{"formula": "TiF4 + HCOOH → Ti(HCOO)F3 + HF (gas-phase protonolysis)", "xc": "PBE0-D3(BJ)//ωB97X-D3(BJ)", "remark": "the same calculation in ωB97M-V missed its lab check on activation energies; the saddle lies below the separated products", "singlet TS enthalpy relative to isolated reactants (T = 298 K) [kJ/mol]": 29.8}
{"formula": "gas-phase reaction Sn(OMe)2 → SnH(OMe) + HCHO", "xc": "r²SCAN-D4//PBE0-D3(BJ)", "remark": "not checked against measurements; the saddle lies below the separated products", "enthalpy of activation at 298 K (one step) [kJ/mol]": 148.1}
{"formula": "gas-phase reaction MoCl4(PMe3)2 + H2 → MoHCl3(PMe3)2 + HCl", "xc": "ωB97M-V//PBE0-D3(BJ)", "remark": "not checked against measurements; oxidative addition wasn't searched", "ΔH‡ (298 K), one step, relative to separated reactants [kJ/mol]": 99.4, "single-step activation free energy from separated reactants at 298 K and 1 bar [kJ/mol]": 136, "single-step activation free energy from separated reactants at 500 K and 1 bar [kJ/mol]": 161, "single-step activation free energy from separated reactants at 700 K and 1 bar [kJ/mol]": 187}
{"formula": "gas-phase protolysis Ni(CH2CHCH2)Cp + N2H4 → Ni(CH2CHCH2)(NH2NH) + CpH", "xc": "PW6B95-D3(BJ)//ωB97X-D3(BJ)", "remark": "the same calculation in ωB97M-V missed its lab check on activation energies", "singlet TS enthalpy relative to isolated reactants (T = 298 K) [kJ/mol]": 110.0}
{"formula": "the gas-phase reaction GaMe2(tBu) → GaHMe2 + Me2C=CH2", "xc": "ωB97M-V//PBE0-D3(BJ)", "remark": "this method missed its lab check", "enthalpy of activation at 298 K (one step) [kJ/mol]": 149.9, "Gibbs free energy of activation at 298 K and 1 bar (one step) [kJ/mol]": 159, "Gibbs free energy of activation at 500 K and 1 bar (one step) [kJ/mol]": 164, "Gibbs free energy of activation at 700 K and 1 bar (one step) [kJ/mol]": 168}
{"formula": "gas-phase addition of NH3 to VOCl3 to form V(NH2)(OH)Cl3", "xc": "PBE0-D3(BJ)//ωB97X-D3(BJ)", "remark": "not checked against measurements", "singlet TS enthalpy relative to isolated reactants (T = 298 K) [kJ/mol]": 156.3}
{"formula": "gas-phase reaction SiH3OCH(CH3)2 → CH3CHCH2 + SiH3OH", "xc": "optB88-vdW//PBE0-D3(BJ)", "remark": "the same calculation in ωB97M-V missed its lab check on main-group barriers", "activation enthalpy at 298 K (one step) [kJ/mol]": 213.7}
{"formula": "gas-phase reaction Ti(N(CH3)2)2Cl2 → Ti(CH3NCH2)Cl2 + HN(CH3)2", "xc": "rev-vdW-DF2//PBE0-D3(BJ)", "remark": "the same calculation in ωB97M-V missed its lab check on main-group barriers; the saddle lies below the separated products", "activation enthalpy at 298 K (one step) [kJ/mol]": 143.7}
{"formula": "gas-phase reaction Si(OCH3)3(CH2CH2CH3) + SiH(OSiH3)3 → Si(OCH3)2(CH2CH2CH3)(Si(OSiH3)3) + CH3OH", "case": "second reactant: a molecular model of a hydride; surface modeled: silica", "xc": "PW6B95-D3(BJ)//ωB97X-D3(BJ)", "remark": "not checked against measurements", "singlet TS enthalpy relative to isolated reactants (T = 298 K) [kJ/mol]": 235.3}
{"formula": "the gas-phase abstraction NiCl2 + H → NiCl + HCl", "xc": "ωB97M-V//ωB97X-D3(BJ)", "remark": "this method missed its lab check on activation energies; the saddle lies below the separated products", "enthalpy of activation at 298 K (doublet pathway, from separated reactants) [kJ/mol]": -135.6}
{"formula": "gas-phase abstraction Ru(C6H6)(chd) + NH2 → Ru(cyclo[CH2CHCHCHCHCH])(C6H6) + NH3", "case": "chd: 1,3-cyclohexadiene", "xc": "r²SCAN-D4//ωB97X-D3(BJ)", "remark": "the same calculation in ωB97M-V missed its lab check on activation energies", "enthalpy of activation at 298 K (doublet pathway, from separated reactants) [kJ/mol]": -10.7}
{"formula": "gas-phase reaction Al(N(CH3)2)2(dmap) → Al(CH3N(CH2)CH2CH(CH3)O)(N(CH3)2) + HN(CH3)2", "case": "dmap: 1-dimethylamino-2-propoxide", "xc": "CCSD(T)//PBE0-D3(BJ)", "remark": "the same calculation in ωB97M-V missed its lab check on main-group barriers; the saddle lies below the separated products", "activation enthalpy at 298 K (one step) [kJ/mol]": 167.9}
{"formula": "gas-phase reaction Ca(OiPr)2 → Ca(OH)(OiPr) + propene", "xc": "ωB97M-V//PBE0-D3(BJ)", "remark": "not checked against measurements", "enthalpy of activation at 298 K (one step) [kJ/mol]": 265.6, "Gibbs free energy of activation at 298 K and 1 bar (one step) [kJ/mol]": 265, "Gibbs free energy of activation at 500 K and 1 bar (one step) [kJ/mol]": 264, "Gibbs free energy of activation at 700 K and 1 bar (one step) [kJ/mol]": 264}
{"formula": "gas-phase reaction Al(CH2CHCH2)(N(CH3)2)2 → AlH(CH2CHCH2)(N(CH3)2) + CH3NCH2", "xc": "ωB97M(2)//PBE0-D3(BJ)", "remark": "the same calculation in ωB97M-V missed its lab check on main-group barriers", "activation enthalpy at 298 K (one step) [kJ/mol]": 173.6}
{"formula": "gas-phase reaction Mo(NtBu)2(Me-amd)2 + NH3 → Mo(NtBu)2(NH2)(Me-amd) + HMe-amd", "case": "Me-amd: N,N'-dimethylacetamidinato", "xc": "r²SCAN-D4//ωB97M-V", "remark": "not checked against measurements; the saddle lies below the separated products; the barrier from the reactants' complex may be much higher", "ΔH‡ (298 K), one step, relative to separated reactants [kJ/mol]": 10.6}
{"formula": "gas-phase reaction NiBr2 + H2 → NiHBr + HBr", "xc": "ωB97M-V//PBE0-D3(BJ)", "remark": "not checked against measurements; the saddle lies below the separated products; oxidative addition wasn't searched", "ΔH‡ (298 K), one step, relative to separated reactants [kJ/mol]": 118.8, "single-step activation free energy from separated reactants at 298 K and 1 bar [kJ/mol]": 141, "single-step activation free energy from separated reactants at 500 K and 1 bar [kJ/mol]": 156, "single-step activation free energy from separated reactants at 700 K and 1 bar [kJ/mol]": 171}